The (1 0 1) face of CrIr intermetallic (P4/mmm) (film thickness 4.3 Å) was studied in HISS, where its work function φ equals 5.08 eV.
The (0 0 1) face of niobium nitride (Nb$_3$N) (Pnma) (film thickness 8.1 Å) was studied in GGA-PBEsol, where its work function φ equals 3.66 eV.
The (1 0 0) face of Au$_3$Cu$_7$ intermetallic (C2/m) (film thickness 13.3 Å) was studied in GGA-PBEsol, where its work function φ equals 4.79 eV.
The (1 1 1) face of calcium tin oxide (Ca$_6$Sn$_2$O) (Fm$\bar{3}$m) (film thickness 5.6 Å) was studied in HSE06 hybrid DFT (remark: doubtful), where its work function φ equals 3.22 eV.
The (0 0 1) face of TaRh$_2$ intermetallic (Cmcm) (film thickness 3.9 Å) was studied in GGA-PBEsol, where its work function φ equals 4.77 eV.
The (1 0 1) face of YScSn intermetallic (P4/nmm) (film thickness 7.7 Å) was studied in GGA-PBEsol, where its work function φ equals 2.58 eV.
Within GGA-PBEsol, a (10-10) film of WTi2O6 (about 13 Å thick (on the ordered crystal's own axes), with V for the outermost Ti) is found to have a work function φ of 3.31 eV.
A free-standing 2D crystal of Ge$_2$SbS$_3$ (P2$_1$/m) (2-layer) was studied in r2SCAN+SOC, where its work function φ equals 5.22 eV.
The (10$\bar{1}$0) face of La$_2$Pd$_6$Al intermetallic (P$\bar{3}$m1) (film thickness 14.9 Å) was studied in GGA-PBEsol, where its work function φ equals 3.39 eV.
The (0 0 1) face of ordered Ta$_{0.2}$Nb$_{0.8}$ (I4/m) (film thickness 8.2 Å) was studied in r2SCAN+D3(BJ)-ATM, where its work function φ equals 3.57 eV.
A slab cut parallel to the (100) plane of RuIn$_3$ intermetallic (thickness ≈ 10 Å, Ga substituted for the outermost In) was studied in GGA-PBEsol, where its work function φ equals 4.33 eV.
Within optPBE-vdW, the (10-10) surface of Mg3RhPt2 (P-3m1) (3.8 Å film) is found to have a work function φ of 3.69 eV.
Within GGA-PBEsol, the (0 0 1) face of MoNi$_3$ intermetallic (Pmmn) (film thickness 4.4 Å) is found to have a work function φ of 5.07 eV.
The (110) surface of LiNbFeSn (F-43m) (4.3 Å film) was studied in HSE06 hybrid DFT, where its work function φ equals 3.35 eV.
The (0001) face of TaSn$_2$ intermetallic (P6$_4$22) (film thickness 9.8 Å) was studied in GGA-PBEsol, where its work function φ equals 4.30 eV.
The (1 0 1) face of Y$_5$NiAu$_4$ intermetallic (P4/mmm) (film thickness 6.9 Å) was studied in HISS, where its work function φ equals 3.32 eV.